Calculated properties

Rh5Cd2In37 (P422), wavelength: 633, thickness: 10 by r2SCAN → average C_abs/V of a small sphere in water (λ = 400–700 nm) 11.0 μm² per μm³, average C_abs/V of a small sphere in water (λ = 700–1350 nm) 2.7 μm² per μm³, imaginary part of the interband dielectric function averaged over 800–2500 nm 73.7